DFT results

- migration of the C atom deeper into Nb at its (110) surface, C at 1.6 at./nm², from its strongest binding site on the surface to its strongest within 2.15 Å below it: RPBE + harmonic transition-state theory on rescaled rev-vdW-DF2 geometries and vibrations log₁₀(k/s⁻¹) at 200 °C 1.0, log₁₀(k/s⁻¹) at 300 °C 3.1, log₁₀(k/s⁻¹) at 400 °C 4.6
- bare Mo(110), full inhibitor layer of 1-hexyne (bound by BuCCH → C6H9* + ½ H2), 1.54 nm² cell, 5.9 molecules per nm²: r²SCAN+rVV10 (remark: this method missed its lab check on layers' densities and losses) mean ΔEr per molecule -3.32 eV, reaction energy of putting back the most weakly held molecule -2.22 eV
- Ru (P63/mmc), Cu solute atom at the (0001) surface, unreconstructed vicinal (01-19) surface with alternating A and B steps, mean terrace width 10.5 Å, Cu adatom attached to the close-packed B step (triangular microfacet), one Cu per 8.1 Å of step length: PBEsol height h above the ideal (unrelaxed) step edge -0.15 Å, lateral position relative to the bulk-terminated step edge (lower-terrace side positive) 2.22 Å, shortest copper-ruthenium distance 2.46 Å
- pre-reaction complex of the gas-phase ligand exchange WBr5 + BH3 → WHBr4 + BH2Br, doublet state: ωB97X-D3(BJ) W-Br internuclear distance for the bond broken in going from reactants to products 2.49 Å, MBO(W–Br) for the bond broken during the reaction 0.88, B-H internuclear distance for the bond broken in going from reactants to products 1.20 Å, MBO(B–H) for the bond broken during the reaction 0.95, d(W–H) for the bond formed by the reaction 3.41 Å, W–H Mayer BO (bond made in the reaction) 0.00
- Mo(NMe2)4 adsorbed on Si(100)-(2×1), with one H on each dimer atom, coverage 0.85 per nm², intact: HSE06-D3//r²SCAN+rVV10 (remark: not checked against measurements; the gap nearly closes, so it's sensitive to the cell and method) adsorption energy, defined as E(adsorbate/surface) − E(surface) − E(free adsorbate) -0.85 eV
- quartz (SiO2) (P3221), yttrium at the silicon position: r²SCAN with HSE06 band edges + a polaron self-interaction correction (remark: a charge may not be stable; such peaks were too low in GaN; this method missed its lab check on levels) emission peak energy for radiative electron capture in charge state 0 2.58 eV
- CHNH2(ads) → CHNH(ads) + H(ads) on Si-terminated tetragonal WSi2(112): harmonic transition-state theory on RPBE//rev-vdW-DF2 log10 of the reverse rate constant in s⁻¹ at 300 °C, per site at unit coverages 4.5
- Si0.5Ge0.5(100)-(2×1) surface, each dimer atom capped by one Cl, etch step (*Ge)(*GeCl)(*Si)SiCl + HCl(g) → (*Ge)(*Si)SiCl2 + *GeHCl (HCl breaking the Si-Ge dimer bond), cell area 1.22 nm²: transition-state theory on rev-vdW-DF2//r²SCAN+rVV10 (remark: r2SCAN+rVV10 missed its lab check on barriers; one random arrangement of the alloy) log10 of the reaction rate per free site (s⁻¹) from the gas at 1 Torr and 25 °C -20.6, log10 of the reaction rate per free site (s⁻¹) from the gas at 1 Torr and 250 °C -10.5, log10 of the reaction rate per free site (s⁻¹) from the gas at 1 Torr and 600 °C -5.0, log10 of the first-order rate constant in s⁻¹ for reaction of the adsorbed reactant at 25 °C -13.7